crystal & space group & theory & bulk modulus [GPa] \\
\hline
Sr2AgO4 & I4/mmm & MACE-MPA-0 (machine-learned potential) & 96 \\